HfInCuS3 (P21/m) | r2SCAN | nearest-neighbour bond length d(Cu–S) 2.30 Å | nearest-neighbour bond length d(Hf–S) 2.49 Å | nearest-neighbour bond length d(In–S) 3.15 Å
MoZnF5 (C2/c) | r²SCAN+U | nearest-neighbour bond length d(Zn–F) 1.91 Å | nearest-neighbour bond length d(Mo–F) 2.05 Å
C20H10La2O18 (P-1) | r²SCAN+rVV10 | nearest-neighbour bond length d(H–O) 0.97 Å | nearest-neighbour bond length d(H–C) 1.08 Å | nearest-neighbour bond length d(C–O) 1.23 Å | dNN(C–C) 1.39 Å | nearest-neighbour bond length d(La–O) 2.45 Å
NpGdCl6 (C2) | r²SCAN+rVV10 | nearest-neighbour bond length d(Gd–Cl) 2.67 Å | nearest-neighbour bond length d(Np–Cl) 2.74 Å
Pt2Mg5Y (Immm) | r2SCAN | nearest-neighbour bond length d(Mg–Pt) 2.68 Å | nearest-neighbour bond length d(Y–Pt) 3.01 Å
monoclinic cerium tantalate | r²SCAN+U | nearest-neighbour bond length d(Ta–O) 1.92 Å | nearest-neighbour bond length d(Ce–O) 2.35 Å
InPt9Cr2 (P4/mmm) | r2SCAN | dNN(Pt–Pt) 2.74 Å | nearest-neighbour bond length d(Cr–Pt) 2.75 Å | nearest-neighbour bond length d(Pt–In) 2.78 Å
Pd2Ni4V (P1) | r2SCAN | nearest-neighbour bond length d(V–Ni) 2.41 Å | dNN(Ni–Ni) 2.43 Å | nearest-neighbour bond length d(V–Pd) 2.50 Å | nearest-neighbour bond length d(Ni–Pd) 2.51 Å
In2Ga3Bi (C2/m) | r2SCAN | dNN(Ga–Ga) 2.50 Å | nearest-neighbour bond length d(In–Ga) 2.79 Å | nearest-neighbour bond length d(Ga–Bi) 3.05 Å
ErHoO2Se (P21/m) | r2SCAN | nearest-neighbour bond length d(Er–O) 2.18 Å | nearest-neighbour bond length d(Ho–O) 2.20 Å | nearest-neighbour bond length d(Ho–Se) 2.93 Å
Bi2AgNaS4 (I-4m2) | r2SCAN | nearest-neighbour bond length d(Ag–S) 2.81 Å | nearest-neighbour bond length d(Bi–S) 2.81 Å | nearest-neighbour bond length d(Na–S) 2.81 Å
C28H26Mn2N4O10 (P-1) | r²SCAN+rVV10 | nearest-neighbour bond length d(H–O) 0.98 Å | nearest-neighbour bond length d(H–C) 1.08 Å | nearest-neighbour bond length d(C–O) 1.24 Å | nearest-neighbour bond length d(N–C) 1.34 Å | nearest-neighbour bond length d(Mn–O) 2.06 Å
Co5Fe12Ce2 (R-3m) | r2SCAN | dNN(Co–Co) 2.30 Å | nearest-neighbour bond length d(Fe–Co) 2.42 Å | nearest-neighbour bond length d(Ce–Fe) 3.02 Å
Y6GeTe2S3 (C2/m) | r2SCAN | nearest-neighbour bond length d(Y–S) 2.75 Å | nearest-neighbour bond length d(Y–Ge) 2.86 Å | nearest-neighbour bond length d(Y–Te) 3.08 Å
SnLiCs2Br5 (Cmc21) | r²SCAN+rVV10 | nearest-neighbour bond length d(Li–Br) 2.44 Å | nearest-neighbour bond length d(Sn–Br) 2.80 Å | nearest-neighbour bond length d(Cs–Br) 3.48 Å
C20H20I2N8 (P-1) | r²SCAN+rVV10 | nearest-neighbour bond length d(H–N) 1.02 Å | nearest-neighbour bond length d(C–H) 1.09 Å | dNN(C–C) 1.22 Å | nearest-neighbour bond length d(C–N) 1.32 Å | nearest-neighbour bond length d(C–I) 2.01 Å
monoclinic double perovskite MnSr2TeO6 | r²SCAN+U | nearest-neighbour bond length d(Te–O) 1.93 Å | nearest-neighbour bond length d(Mn–O) 2.14 Å | nearest-neighbour bond length d(Sr–O) 2.54 Å
Sc5Bi2 (Cmcm) | r2SCAN | nearest-neighbour bond length d(Sc–Bi) 2.99 Å | dNN(Sc–Sc) 3.05 Å
CuHf5Sb3 (P63/mcm) | r2SCAN | nearest-neighbour bond length d(Hf–Cu) 2.66 Å | dNN(Hf–Hf) 2.86 Å | nearest-neighbour bond length d(Hf–Sb) 2.92 Å
Zn4Cu3Fe (P4/mmm) | r2SCAN | nearest-neighbour bond length d(Cu–Zn) 2.57 Å | nearest-neighbour bond length d(Fe–Zn) 2.63 Å
Ca2SrN (R-3m) | r²SCAN+rVV10 | nearest-neighbour bond length d(Ca–N) 2.47 Å | dNN(Sr–Sr) 3.71 Å
Pt7ZrSi2 (I4/mmm) | r2SCAN | nearest-neighbour bond length d(Pt–Si) 2.46 Å | nearest-neighbour bond length d(Zr–Pt) 2.82 Å
Pd4NiFe (Cmmm) | r2SCAN | nearest-neighbour bond length d(Fe–Pd) 2.59 Å | nearest-neighbour bond length d(Ni–Pd) 2.59 Å
Tm5Pt3 (P63/mcm) | r2SCAN | nearest-neighbour bond length d(Tm–Pt) 2.87 Å
Np2CuLi3Se6 (C2/m) | r2SCAN | nearest-neighbour bond length d(Cu–Se) 2.78 Å | nearest-neighbour bond length d(Li–Se) 2.80 Å | nearest-neighbour bond length d(Np–Se) 2.82 Å
GaFe6Si (P4/mmm) | r2SCAN | dNN(Fe–Fe) 2.46 Å | nearest-neighbour bond length d(Fe–Si) 2.46 Å | nearest-neighbour bond length d(Fe–Ga) 2.51 Å
Mn8La7BaO24 (Pm-3m) | r²SCAN+U | nearest-neighbour bond length d(Mn–O) 1.95 Å | nearest-neighbour bond length d(La–O) 2.67 Å | nearest-neighbour bond length d(Ba–O) 2.85 Å
C16H13Cl5CoN4 (P-1) | r²SCAN+rVV10 | nearest-neighbour bond length d(N–H) 1.03 Å | nearest-neighbour bond length d(C–H) 1.08 Å | nearest-neighbour bond length d(C–N) 1.32 Å | dNN(C–C) 1.36 Å | nearest-neighbour bond length d(H–Cl) 2.15 Å | nearest-neighbour bond length d(Co–Cl) 2.25 Å
GaMoIr2 (P4/mmm) | r2SCAN | nearest-neighbour bond length d(Ir–Ga) 2.63 Å | nearest-neighbour bond length d(Ir–Mo) 2.73 Å
Rh2ScAc3O9 (P-3m1) | r2SCAN | nearest-neighbour bond length d(Rh–O) 1.98 Å | nearest-neighbour bond length d(Sc–O) 2.03 Å | nearest-neighbour bond length d(Ac–O) 2.77 Å
La2H2I3Cl (P3m1) | r²SCAN+rVV10 | nearest-neighbour bond length d(La–H) 2.41 Å | nearest-neighbour bond length d(La–Cl) 2.94 Å | nearest-neighbour bond length d(H–I) 3.24 Å | nearest-neighbour bond length d(La–I) 3.26 Å
Re2Sb4O13 (P-1) | r²SCAN+rVV10 | nearest-neighbour bond length d(Re–O) 1.71 Å | nearest-neighbour bond length d(Sb–O) 1.95 Å